r2SCAN+rVV10 predicts that Li2InAlS4 (space group Pc) has a mass per unit volume of 2.80 g cm⁻³, a signed distance to the hull of all other phases (positive above) of -1 meV per atom and an E_coh per atom of 4.04 eV per atom.
DFT-PBE gives monoclinic KPtTe2 (space group C2/m) a mass per unit volume of 6.16 g cm⁻³, a signed distance to the hull of all other phases (positive above) of 97 meV per atom, an E_coh per atom of 3.37 eV per atom and a total DOS at the Fermi energy of 0.20 per eV per atom.